First-principles data

compound	space group	case	theory	length of lattice vector a [angstrom]	c-axis length [angstrom]	crystal density [g/cm3]	mean nearest-neighbour distance [angstrom]	min. Au–1NN distance [angstrom]	distance from Au to its farthest first-shell neighbor [angstrom]
AuKSeO6	P312, trigonal	pressurized to 8 GPa	PBE	5.041	5.514	5.623	1.919	2.007	2.007